Simulation summary

clean (0001) facet of Ru, reaction Ru(tmm)(CO)3 → C7H5O3Ru* + H* (by C-H scission; Ru(tmm)(CO)3 = tricarbonyl(trimethylenemethane)ruthenium) at a full inhibitor layer of methanethiol (bound by MeSH → CH3S* + ½ H2; 6.3 per nm²), less one molecule per cell,, 1.57 nm² supercell
functional: optB88-vdW//r2SCAN+rVV10
remark: not checked against measurements; other bonds change too; the inhibitors move aside, over an unknown barrier
energy change of reaction from isolated reactants to adsorbed products: -0.20 eV

the reaction CCCHCHCCC* → CCHCHCC* + C2* on Mo(110)
functional: rev-vdW-DF2
remark: not checked against measurements
ΔE_rxn (species adsorbed separately): -0.55 eV